Crystal; Symmetry; System; Theory; Result
Ta3Ti2W3; Immm; -0.8% uniaxial strain along [001]; DFT-r2SCAN; "maximum first-shell bond length around tungsten 2.801 Å; mean lateral strain ε_lat 0.275 %"
WAlO4; Cmmm; +0.75% biaxial strain in the (001) plane; DFT-r2SCAN; "maximum first-shell bond length around tungsten 2.007 Å; εzz (z normal to the (001) plane) -0.473 %"
beta-WB; Cmcm; -; DFT-r2SCAN; maximum first-shell bond length around tungsten 2.483 Å
WMoP2Sb2; Cm; -1.2% biaxial strain in the (001) plane; DFT-r2SCAN; "maximum first-shell bond length around tungsten 2.781 Å; εzz (z normal to the (001) plane) 0.915 %"
WCo2; C2/m; at 6 GPa; DFT-r2SCAN; "maximum first-shell bond length around tungsten 2.762 Å; change in cell volume -1.883 %"
WGeO4; Pnna; +1% biaxial strain in the (001) plane; DFT-r2SCAN; "maximum first-shell bond length around tungsten 2.093 Å; εzz (z normal to the (001) plane) -0.657 %"
Cr3WB4; Pc; +2.4% biaxial strain in the (001) plane; DFT-r2SCAN; "maximum first-shell bond length around tungsten 2.327 Å; εzz (z normal to the (001) plane) -1.363 %"
W2SeTe3; Pm; +0.75% biaxial strain in the (001) plane; r2SCAN+D3(BJ); "maximum first-shell bond length around tungsten 2.856 Å; εzz (z normal to the (001) plane) -0.804 %"
WAu3; Pmmn; -; DFT-r2SCAN; maximum first-shell bond length around tungsten 3.007 Å
Ta2WVS8; Imm2; at 0.5 GPa; r2SCAN+D3(BJ); "maximum first-shell bond length around tungsten 2.411 Å; change in cell volume -1.064 %"
Sr2LaWO6; C2/m; -1% biaxial strain in the (001) plane; DFT-r2SCAN; "maximum first-shell bond length around tungsten 1.973 Å; εzz (z normal to the (001) plane) 1.128 %"
Ta6NbWC4N4; Fmm2; -; DFT-r2SCAN; maximum first-shell bond length around tungsten 2.233 Å
W4IrPt3; Fmm2; -; DFT-r2SCAN; maximum first-shell bond length around tungsten 2.843 Å
HfTaW2C4; C2/m; +0.8% biaxial strain in the (001) plane; DFT-r2SCAN; "maximum first-shell bond length around tungsten 2.347 Å; εzz (z normal to the (001) plane) -0.459 %"
WAs; Pnma; +3% biaxial strain in the (001) plane; DFT-r2SCAN; "maximum first-shell bond length around tungsten 2.757 Å; εzz (z normal to the (001) plane) -2.453 %"
W3Mo2Ru3; Pm; at 10 GPa; DFT-r2SCAN; "maximum first-shell bond length around tungsten 3.385 Å; change in cell volume -3.082 %"
triclinic copper(II) tungstate; -; +1.2% biaxial strain in the (001) plane; DFT-r2SCAN; "maximum first-shell bond length around tungsten 2.190 Å; εzz (z normal to the (001) plane) -1.147 %"
Ta3W2Mo3; Imm2; +1% biaxial strain in the (010) plane; DFT-r2SCAN; "maximum first-shell bond length around tungsten 3.234 Å; εzz (z normal to the (010) plane) -0.988 %"
VW3O8; Immm; -; DFT-r2SCAN; maximum first-shell bond length around tungsten 2.091 Å
huanzalaite (magnesium tungsten oxide); -; +0.75% uniaxial strain along [100]; DFT-PBEsol; "maximum first-shell bond length around tungsten 2.122 Å; mean lateral strain ε_lat -0.221 %"
W4S4Te3Se; Cm; -1.6% uniaxial strain along [010]; r2SCAN+D3(BJ); "maximum first-shell bond length around tungsten 2.700 Å; mean lateral strain ε_lat 0.281 %"
W3MoO12; Pmmm; -1.6% biaxial strain in the (010) plane; DFT-r2SCAN; "maximum first-shell bond length around tungsten 1.902 Å; εzz (z normal to the (010) plane) 1.254 %"
WNi2Si3; Pmc21; -; DFT-r2SCAN; maximum first-shell bond length around tungsten 2.859 Å
WMo; Cmm2; +2% biaxial strain in the (001) plane; DFT-r2SCAN; "maximum first-shell bond length around tungsten 2.797 Å; εzz (z normal to the (001) plane) -1.707 %"
W2B3; Imm2; -0.5% biaxial strain in the (100) plane; DFT-r2SCAN; "maximum first-shell bond length around tungsten 2.400 Å; εzz (z normal to the (100) plane) 0.270 %"
W2Pt2AlCu; P21/m; -2% biaxial strain in the (001) plane; DFT-r2SCAN; "maximum first-shell bond length around tungsten 2.975 Å; εzz (z normal to the (001) plane) 2.178 %"
WMoRuCu; Pmm2; -; DFT-r2SCAN; maximum first-shell bond length around tungsten 2.759 Å
TiWMoCo; Imm2; +0.5% uniaxial strain along [010]; DFT-PBEsol; "maximum first-shell bond length around tungsten 3.120 Å; mean lateral strain ε_lat -0.166 %"
VWB4; Pmmm; -2% uniaxial strain along [100]; DFT-r2SCAN; "maximum first-shell bond length around tungsten 2.375 Å; mean lateral strain ε_lat 0.502 %"
TaW3Se8; Pmm2; -; r2SCAN+D3(BJ); maximum first-shell bond length around tungsten 2.542 Å
Mo2WPt6Cu3; Cmmm; +2% biaxial strain in the (001) plane; DFT-r2SCAN; "maximum first-shell bond length around tungsten 2.830 Å; εzz (z normal to the (001) plane) -2.569 %"
TaNbW2; Pmmm; +3% biaxial strain in the (001) plane; DFT-r2SCAN; "maximum first-shell bond length around tungsten 2.873 Å; εzz (z normal to the (001) plane) -3.363 %"